Simulation summary

* ruthenium monosilicide in Fm-3m, at 4.5 gigapascals: DFT-PBE enthalpy with the P213 phase taken as zero 688.8 meV per atom